DFT results

When a Zr dopant on a Ga site in wurtzite GaN (space group P6₃mc, hexagonal) (Δμi = 0 for all elements, relative to the elemental phases) is calculated with r2SCAN with HSE06 band edges (remark: not checked against measurements), the formation energy for EF in the middle of the band gap is -1.89 eV and the thermodynamically stable charge state at EF = E_VBM + Eg/2 is 1 e.
We ran rev-vdW-DF2 on MoCp(CO)2 adsorbed on Mo(110) precovered with 11.4 O per nm² (1.75 nm² cell) (remark: the layer has a lower arrangement that the search missed) and found that its net Bader charge of the adsorbate is -0.89 e, its work function change upon adsorption, ΔΦ is -0.71 eV and its top harmonic vibrational frequency of the adsorbed species is 3156 cm-1.
When an O atom (bonded to 1 In, 1 Ga and 1 Zn; 2.56 Å from the defect) at an O vacancy holding one H (charge -1; as H on metal; the missing O was bonded to 1 In, 1 Ga and 1 Zn; nearest metals Zn at 1.5 Å, Ga at 1.9 Å, In at 2.2 Å, Zn at 2.7 Å and In at 3.1 Å) in amorphous InGaZnO4 of low density (5.24 g/cm³) is calculated with r²SCAN (remark: such values missed their lab check; a learned potential made the glass; metals trap two of the electrons, and in HSE06 such forms are almost never as stable as charge +1), the oxygen-17 quadrupolar coupling C_Q is 5.37 MHz and the quadrupole asymmetry parameter η is 0.41.
We ran PBEsol ΔSCF on r2SCAN+rVV10 geometries on a Bi atom (bonded to 3 Cl) of gaseous bismuth trichloride (BiCl3) (molecule in isolation) (remark: its lab check passed, but lacked some of these elements) and found that its core-level Bi 4f7/2 binding-energy shift (relative to Bi bonded to 3 C in gaseous BiMe3) is 3.15 eV.